First-principles data

crystal; space group; functional; G [GPa]; Young modulus [GPa]
Pd2 Sc2 Tl1; Cmmm; r2SCAN meta-GGA; 29; 79
Hf3 Sc1; Pm-3m; r2SCAN meta-GGA; 41; 106
Be2 Ta3; P4/mbm; r2SCAN+rVV10; 116; 292
Ge1 Li1 Sc4 Te4; I4/m; r2SCAN+rVV10; 36; 88